Q: What does r²SCAN+rVV10 give for an Ag interstitial (Agᵢ) in Mg₈Sn₃Se₁₄ (P2/c)?
A: The change of the cell's net moment with one Ag atom added is 0.00 μB.